Calculated properties

Ag2PSe3 (P212121), I on Se's site, site 4a at 0.21 0.88 0.74 by r2SCAN with HSE06 band edges → trap level E$_{t}$ − E$_{v}$ (+/0) 0.75 eV, trap depth E$_{c}$ − E$_{t}$ (+/0) 1.12 eV, trap level E$_{t}$ − E$_{v}$ (0/-) 0.99 eV, trap depth E$_{c}$ − E$_{t}$ (0/-) 0.88 eV
AgC6F5 (Cmcm), F vacancy, site 8g at 0.24 0.16 0.25 by DD-RSH-CAM (remark: further charges may be stable) → trap level E$_{t}$ − E$_{v}$ (+/0) 0.57 eV, trap depth E$_{c}$ − E$_{t}$ (+/0) 5.26 eV, trap level E$_{t}$ − E$_{v}$ (0/-) 4.31 eV, trap depth E$_{c}$ − E$_{t}$ (0/-) 1.53 eV
monoclinic GaAlTe$_{3}$ (Cc), Si$_\text{Al}$ defect by DD-RSH-CAM → trap level E$_{t}$ − E$_{v}$ (+/-) 1.13 eV, trap depth E$_{c}$ − E$_{t}$ (+/-) 0.47 eV
wurtz-stannite Cu$_{2}$MgSiS$_{4}$, F$_\text{S}$ defect, site 2a: 0 0.36 0.89 by HSE06 hybrid DFT → trap level E$_{t}$ − E$_{v}$ (+/-) 1.73 eV, trap depth E$_{c}$ − E$_{t}$ (+/-) 1.34 eV
BaPt2P3 (P21/c), S on P's site, site 4e at 0.07 0.12 0.57 by r2SCAN with HSE06 band edges → trap level E$_{t}$ − E$_{v}$ (+/0) 0.46 eV, trap depth E$_{c}$ − E$_{t}$ (+/0) 0.01 eV
tetragonal BeCN$_{2}$ (I-4m2), S$_\text{N}$ defect by HSE06 hybrid DFT → trap level E$_{t}$ − E$_{v}$ (+/-) 2.17 eV, trap depth E$_{c}$ − E$_{t}$ (+/-) 2.84 eV, trap level E$_{t}$ − E$_{v}$ (-/2-) 4.46 eV, trap depth E$_{c}$ − E$_{t}$ (-/2-) 0.54 eV
stannite-type CuZn$_{2}$InS$_{4}$, V$_\text{In}$ defect by r2SCAN with HSE06 band edges → trap level E$_{t}$ − E$_{v}$ (0/-) 0.32 eV, trap depth E$_{c}$ − E$_{t}$ (0/-) 1.72 eV, trap level E$_{t}$ − E$_{v}$ (-/2-) 1.25 eV, trap depth E$_{c}$ − E$_{t}$ (-/2-) 0.79 eV, trap level E$_{t}$ − E$_{v}$ (2-/3-) 1.74 eV, trap depth E$_{c}$ − E$_{t}$ (2-/3-) 0.30 eV
BaY2O4 (Pnma), Mg on Y's site, site 4c at 0.07 0.25 0.39 by HSE06 hybrid DFT → trap level E$_{t}$ − E$_{v}$ (+/-) 1.05 eV, trap depth E$_{c}$ − E$_{t}$ (+/-) 3.80 eV
tetragonal germanium disulfide (I-42d), N$_\text{S}$ defect by r2SCAN with HSE06 band edges → trap level E$_{t}$ − E$_{v}$ (0/-) 1.22 eV, trap depth E$_{c}$ − E$_{t}$ (0/-) 2.48 eV
InAsSe3 (Cmc21), Mg on In's site by HSE06 hybrid DFT → trap level E$_{t}$ − E$_{v}$ (0/-) 0.01 eV, trap depth E$_{c}$ − E$_{t}$ (0/-) 1.21 eV
m-hafnium oxide, C$_\text{Hf}$ defect by DD-RSH-CAM → trap level E$_{t}$ − E$_{v}$ (2-/4-) 5.70 eV, trap depth E$_{c}$ − E$_{t}$ (2-/4-) 1.17 eV
sapphire (alumina), N$_\text{O}$-F$_\text{O}$ by r2SCAN meta-GGA → trap level E$_{t}$ − E$_{v}$ (3+/2+) -0.13 eV, trap level E$_{t}$ − E$_{v}$ (2+/+) -0.01 eV, trap level E$_{t}$ − E$_{v}$ (+/0) 1.65 eV, trap level E$_{t}$ − E$_{v}$ (0/2-) 7.18 eV
monoclinic Ba$_{2}$LaBiO$_{6}$ (C2/m), V$_\text{Ba}$ defect by HSE06 hybrid DFT → trap level E$_{t}$ − E$_{v}$ (4+/2+) 0.46 eV, trap depth E$_{c}$ − E$_{t}$ (4+/2+) 3.04 eV, trap level E$_{t}$ − E$_{v}$ (2+/+) 0.85 eV, trap depth E$_{c}$ − E$_{t}$ (2+/+) 2.65 eV
tetragonal lithium aluminum telluride (I-42d), Ni$_\text{Li}$ defect by HSE06 hybrid DFT → trap level E$_{t}$ − E$_{v}$ (+/0) 0.77 eV, trap depth E$_{c}$ − E$_{t}$ (+/0) 2.31 eV, trap level E$_{t}$ − E$_{v}$ (0/-) 2.97 eV, trap depth E$_{c}$ − E$_{t}$ (0/-) 0.11 eV
Pr2O2Te (I4/mmm), interstitial Pr by r2SCAN with HSE06 band edges (remark: 4f levels left out) → trap level E$_{t}$ − E$_{v}$ (3+/2+) 1.20 eV, trap depth E$_{c}$ − E$_{t}$ (3+/2+) 1.16 eV, trap level E$_{t}$ − E$_{v}$ (2+/+) 1.32 eV, trap depth E$_{c}$ − E$_{t}$ (2+/+) 1.04 eV, trap level E$_{t}$ − E$_{v}$ (+/0) 2.11 eV, trap depth E$_{c}$ − E$_{t}$ (+/0) 0.26 eV
YAM (YAM), Y$_\text{i}$ defect by HSE06 hybrid DFT → trap level E$_{t}$ − E$_{v}$ (3+/2+) 4.98 eV, trap depth E$_{c}$ − E$_{t}$ (3+/2+) 1.14 eV, trap level E$_{t}$ − E$_{v}$ (2+/+) 5.07 eV, trap depth E$_{c}$ − E$_{t}$ (2+/+) 1.06 eV, trap level E$_{t}$ − E$_{v}$ (+/0) 5.40 eV, trap depth E$_{c}$ − E$_{t}$ (+/0) 0.72 eV